With DFT (r2SCAN), we obtain for a (10-10)-oriented La3AuGa3Ge2 surface in P-62m, hexagonal (18.9 Å film) an electronic density of states near the Fermi level (within about 0.2 eV) of 0.432 states/eV per atom.

With DFT-PBEsol, we obtain for a (001) film of ordered Ba0.5Sr0.5 (about 10 Å thick) an electronic density of states near the Fermi level (within about 0.2 eV) of 1.461 states/eV per atom.

Calculations on a (110)-oriented Sc3PdNi2 surface in P4/mmm, tetragonal (4.5 Å film) with hybrid DFT (HSE06) yield an electronic density of states near the Fermi level (within about 0.2 eV) of 0.588 states/eV per atom.

Calculations on Ni3Cu7 in C2/m with r2SCAN+rVV10 yield an electronic density of states near the Fermi level (within about 0.2 eV) of 0.587 states/eV per atom.

Calculations on a (100)-oriented LaRhNiSi2 surface in P4/nmm, tetragonal (6.1 Å film) with WC yield an electronic density of states near the Fermi level (within about 0.2 eV) of 0.959 states/eV per atom.

Calculations on a (110)-oriented TiV2Ir surface in Ama2, orthorhombic (7.8 Å film) with vdW-DF-C09 yield an electronic density of states near the Fermi level (within about 0.2 eV) of 1.329 states/eV per atom.

Calculations on the (11-20) surface of Ni3CuAl3 in R3m (6.7 Å film) with DFT (r2SCAN) yield an electronic density of states near the Fermi level (within about 0.2 eV) of 0.987 states/eV per atom.

Calculations on VHf2TaC4 in R-3m with r2SCAN+SOC yield an electronic density of states near the Fermi level (within about 0.2 eV) of 0.311 states/eV per atom.

With N12, we obtain for the (100) surface of Ca4Zn3In in I4/mmm (5.2 Å film) an electronic density of states near the Fermi level (within about 0.2 eV) of 0.681 states/eV per atom.

Calculations on the (110) surface of YbPb in P4/mmm (5.0 Å film) with DFT (r2SCAN) (remark: doubtful) yield an electronic density of states near the Fermi level (within about 0.2 eV) of 0.897 states/eV per atom.

Calculations on a (100)-oriented Au3Ag6In2 surface in C2/m, monoclinic (8.7 Å film) with HSE12s (remark: doubtful) yield an electronic density of states near the Fermi level (within about 0.2 eV) of 0.220 states/eV per atom.

With hybrid DFT (HSE06), we obtain for the (10-10) surface of MgZrAl in P-62m (6.8 Å film) an electronic density of states near the Fermi level (within about 0.2 eV) of 0.783 states/eV per atom.

With SG4, we obtain for a (10-10)-oriented ordered InP0.25As0.75 surface in R-3m, rhombohedral (5.7 Å film) an electronic density of states near the Fermi level (within about 0.2 eV) of 0.303 states/eV per atom.

Calculations on Fr2WBr6 in Fm-3m, cubic with DFT-PBEsol yield an electronic density of states near the Fermi level (within about 0.2 eV) of 1.267 states/eV per atom, a VRH shear modulus G of 5.94 GPa, a Hill-averaged Young's modulus of 15.24 GPa, a C11 of 17.46 GPa, a C12 of 8.73 GPa and a C44 of 7.31 GPa.

Calculations on a (010)-oriented CoNiCu4 surface in Cm, monoclinic (3.7 Å film) with DFT (r2SCAN) yield an electronic density of states near the Fermi level (within about 0.2 eV) of 0.482 states/eV per atom and a highest spin magnetic moment among all atomic sites of 2.147 Bohr magnetons.

With DFT-PBEsol, we obtain for a (10-11)-oriented Pt2CuIn4 surface in R-3m, rhombohedral (11.0 Å film) an electronic density of states near the Fermi level (within about 0.2 eV) of 0.403 states/eV per atom.